Computed values

| Compound | Space group | Method | Result |
|---|---|---|---|
| NaScGaZr2N5 | P3m1 | HSE06 | theoretical smallest direct band-gap energy E<sub>g</sub>,dir 2.64 eV; theoretical electronic band gap E<sub>g</sub> with SOC included 1.85 eV |
| BiTiOsO<sub>6</sub> | No. 33 | HSE06 | theoretical smallest direct band-gap energy E<sub>g</sub>,dir 2.09 eV; density 8.30 g/cm³; E<sub>compound</sub> − E<sub>competing</sub> phases 21 meV/atom |
| CoPdZrO6 | P2/c | r²SCAN+U | theoretical smallest direct band-gap energy E<sub>g</sub>,dir 1.09 eV |
| CsGaO<sub>2</sub> | No. 122 | HSE06 | theoretical smallest direct band-gap energy E<sub>g</sub>,dir 5.05 eV; theoretical electronic band gap E<sub>g</sub> with SOC included 5.03 eV |